First-principles data

Q: What does r2SCAN give for the 108 O atoms in In-Ga-O in the amorphous phase (In:Ga at. ratio 2:1) (pristine, quenched model 4) (remark: such values missed their lab check; a learned potential made the glass)?
A: The ¹⁷O C_Q magnitude averaged over all sites is 3.38 MHz, the average absolute nuclear quadrupole coupling constant (C_Q) of ¹⁷O for the 43 sites with 3-fold metal coordination is 4.58 MHz and the average absolute nuclear quadrupole coupling constant (C_Q) of ¹⁷O for the 65 sites with 4-fold metal coordination is 2.59 MHz.

Task: estimate the PBEsol result for 6-atom Al cluster on the clean buckled-dimer Ge(100)-p(2×2) surface (lowest-energy structure found, unreacted with the surface) (remark: the same calculation in r2SCAN+rVV10 missed its lab check; may include a change of the surface itself; the intact adatom is only metastable; a larger cell may hold a lower, longer shape; the flat form isn't level).
Answer: binding energy per atom relative to isolated adatoms (positive = bound) 0.46 eV

Task: estimate the PBEsol on HSE06 geometries result for Ga on Si's site next to interstitial Mn in diamond cubic Si in Fd-3m (charge 0, spin 2, about Cs symmetry, nucleus: Ga with 4 Si at 2.34 to 2.47 Å and 1 Mn at 2.49 Å, part of the defect, 2.49 Å from the atom with the most spin) (remark: the isotropic part lacks core polarization).
Answer: gallium-69 contact hyperfine constant -12.5 MHz and b(⁶⁹Ga) (axial hf term, A∥ = a + 2b) -3.70 MHz

Task: estimate the r2SCAN+rVV10//rev-vdW-DF2 result for I abstraction from adsorbed SiI3OC(CH3)(CHC(CH3)(O)) to give adsorbed SiI2OC(CH3)(CHC(CH3)(O)) and adsorbed I on the Ni/Si-terminated NiSi(010) surface (axes b < a < c) (remark: not checked against measurements; a lower, chelated state may have been missed).
Answer: ΔEr (each adsorbed species calculated separately) -1.53 eV

Task: estimate the CCSD(T)//ωB97X-D3(BJ) result for the gas-phase dissociative ionization e⁻ + SbH2(NHtBu) → SbH(NHtBu) + H⁺ + 2 e⁻ (remark: not checked against measurements).
Answer: thermochemical reaction threshold ΔE(0 K) 16.27 eV

Q: What does B3LYP-D4/C-PCM give for the InF2(H2O)-NHIn(OH)2(H2O) cluster model of InN at the second transition state of In–N cleavage by F⁻(aq) (3 further explicit waters, etchant at 1 mol/L, a path on which the metal first binds the new group; at this point: In-N breaks)?
A: The length of the In–N bond to the leaving group is 3.082 Å and the imaginary frequency magnitude is 106 1/cm.

Q: What does r2SCAN give for an In atom (bonded to 5 O; 3.17 Å from the defect) at an O vacancy holding two H (charge 0; as two H on metals; the missing O was bonded to 3 In and 1 Zn; nearest metals In at 2.0 Å, In at 2.1 Å, In at 2.4 Å, Zn at 2.7 Å and In at 3.3 Å) in In-Zn-O in the amorphous phase (In:Zn at. ratio 2:1) (remark: such values missed their lab check, which had only other elements; a learned potential made the glass)?
A: The ¹¹⁵In nuclear quadrupole coupling constant (C_Q) is 179 MHz and the ηQ is 0.33.

Task: estimate the r2SCAN + one-dimensional multiphonon theory with HSE06 coupling result for the Mg–C complex (Mg_{Si}–C_{i}) in 4H-silicon carbide (at a cubic (k) Si lattice site, total spin moment 1 μB in the -1 charge state and 0 μB in the -2 charge state) (remark: from an extrapolated curve; other routes probably dominate; such values missed their lab check badly, and real capture can be far faster).
Answer: hole capture cross section by direct multiphonon emission at 300 K for the defect in charge state -2 7.5e-24 cm²